Tersoff (force field) run on Si3Ge (No. 115) finished: highest zone-center phonon frequency of the computed cell = 518.0 cm^-1, ΔE_mix vs. Fd-3m Si and Fd-3m Ge = 5.782 meV/atom
SevenNet-0 (machine-learned potential) run on Sn4SeS3 (No. 221) finished: highest zone-center phonon frequency of the computed cell = 73.74 cm^-1
PET-OMAD-S (machine-learned potential) run on Al6AsNSb4 (No. 156) finished: highest zone-center phonon frequency of the computed cell = 700.7 cm^-1
DFT (PBEsol) run on Al3ScN4 (No. 221) finished: highest zone-center phonon frequency of the computed cell = 701.5 cm^-1, ΔH_mix relative to ScN (Fm-3m) and AlN (Fm-3m) = 159.7 meV/atom
MACE-MPA-0 (machine-learned potential) run on B1 AlN finished: highest zone-center phonon frequency of the computed cell = 712.8 cm^-1
PBEsol+D3(BJ) run on Hg4Te3S (No. 215) finished: highest zone-center phonon frequency of the computed cell = 234.3 cm^-1, ΔH_mix relative to HgTe (F-43m) and HgS (F-43m) = 21.24 meV/atom
DFT (PBEsol) run on Ga2AlInO6 (No. 146) finished: highest zone-center phonon frequency of the computed cell = 662.4 cm^-1, ΔH_mix relative to InAl3O6 (R3) and InGa3O6 (R3) = 1.934 meV/atom
MACE-MPA-0 (machine-learned potential) run on PbSnZr2Sr2Ba2O12 (No. 115) finished: highest zone-center phonon frequency of the computed cell = 743.5 cm^-1
PET-MAD-S 1.6 (machine-learned potential) run on Mo2WSe3Te3, sheet finished: highest zone-center phonon frequency of the computed cell = 304.6 cm^-1
PET-MAD-S 1.6 (machine-learned potential) run on RbKAl2F8 (Cmmm) finished: highest zone-center phonon frequency of the computed cell = 669.0 cm^-1
PET-OMAD-S (machine-learned potential) run on SnPbHg2 (No. 65) (remark: doubtful: it relaxed to a cell whose proportions differ from the given one's by over 8%) finished: highest zone-center phonon frequency of the computed cell = 104.7 cm^-1
SevenNet-l3i5+D3(BJ) (machine-learned potential) run on KRb2AsCl3F3 (No. 42) finished: highest zone-center phonon frequency of the computed cell = 423.6 cm^-1
DFT (PBEsol) run on wurtzite BP finished: highest zone-center phonon frequency of the computed cell = 807.8 cm^-1
WC run on PbCaSr2O (No. 123) finished: highest zone-center phonon frequency of the computed cell = 282.7 cm^-1
DFT (PBEsol) run on Cu3In2ScO6 (No. 12) finished: highest zone-center phonon frequency of the computed cell = 664.7 cm^-1, ΔH_mix relative to ScCuO2 (R-3m) and InCuO2 (R-3m) = 22.29 meV/atom
MACE-MPA-0 (machine-learned potential) run on Ga3AlO6 (No. 146) finished: highest zone-center phonon frequency of the computed cell = 661.5 cm^-1, ΔH_mix relative to Al2O3 (R-3) and Ga2O3 (R-3) = 7.968 meV/atom
DFT (r2SCAN) run on Tl3AsSeS2 (No. 8) finished: highest zone-center phonon frequency of the computed cell = 349.9 cm^-1
PW91 run on ZrRb2F6 (No. 164) finished: highest zone-center phonon frequency of the computed cell = 561.0 cm^-1
PET-OMAD-S (machine-learned potential) run on MoO3 (Pm-3m) finished: highest zone-center phonon frequency of the computed cell = 966.2 cm^-1
PET-MAD-S 1.6 (machine-learned potential) run on ZnB2CSi (No. 31) (remark: doubtful: it relaxed to a cell whose proportions differ from the given one's by over 8%) finished: highest zone-center phonon frequency of the computed cell = 1083 cm^-1
SevenNet-0 (machine-learned potential) run on ReK2ICl5 (No. 107) finished: highest zone-center phonon frequency of the computed cell = 309.5 cm^-1
DFT (PBEsol) run on In4As3Sb (I-42m) finished: highest zone-center phonon frequency of the computed cell = 214.0 cm^-1
DFT (PBEsol) run on MgKSb (No. 129) finished: highest zone-center phonon frequency of the computed cell = 268.6 cm^-1
rigid-ion Morse (force field) run on TiGe2O6 (C222) finished: highest zone-center phonon frequency of the computed cell = 1039 cm^-1